{"compound": "LaPtGa2", "space_group": "Cmcm", "method": "r2SCAN meta-GGA", "bulk modulus [GPa]": 89}
{"compound": "AgCuHgSe₄Si", "space_group": "#82", "method": "r2SCAN meta-GGA", "bulk modulus [GPa]": 60}
{"compound": "WRuP", "space_group": "Pnma", "method": "r2SCAN meta-GGA", "bulk modulus [GPa]": 300}
{"compound": "Sc2InS", "space_group": "P63/mmc", "method": "r²SCAN+rVV10", "bulk modulus [GPa]": 84}
{"compound": "Ac₃P₂S", "space_group": "#71", "method": "r2SCAN meta-GGA", "bulk modulus [GPa]": 72}
{"compound": "Li2Sc3Pt3", "space_group": "P63/mcm", "method": "r2SCAN meta-GGA", "bulk modulus [GPa]": 85}
{"compound": "GeNbPd", "space_group": "#62", "method": "r2SCAN meta-GGA", "bulk modulus [GPa]": 188}
{"compound": "HgMgSeTe", "space_group": "#160", "method": "r²SCAN+rVV10", "bulk modulus [GPa]": 44}
{"compound": "NbS₆Ta₂", "space_group": "#12", "method": "r2SCAN meta-GGA", "bulk modulus [GPa]": 33}
{"compound": "Ba₃CrO₆", "space_group": "#36", "method": "r2SCAN meta-GGA", "bulk modulus [GPa]": 37}
{"compound": "hydrohalite (NaCl·2H₂O)", "method": "r²SCAN+rVV10", "bulk modulus [GPa]": 23}
{"compound": "AlNd₄Se₃", "space_group": "#139", "method": "r²SCAN+rVV10", "bulk modulus [GPa]": 70}
{"compound": "Ge₃₂Si₃₁Ta", "space_group": "#215", "method": "r2SCAN meta-GGA", "bulk modulus [GPa]": 83}
{"compound": "LaS₃Sb", "space_group": "#62", "method": "r²SCAN+rVV10", "bulk modulus [GPa]": 60}
{"compound": "Gd₃N₃Ni₂Si₂", "space_group": "#139", "method": "r2SCAN meta-GGA", "bulk modulus [GPa]": 162}
{"compound": "zinc-blende InSb", "space_group": "F-43m", "method": "r2SCAN meta-GGA", "bulk modulus [GPa]": 43, "experiment": "bulk modulus = 46.6 GPa (293 K)"}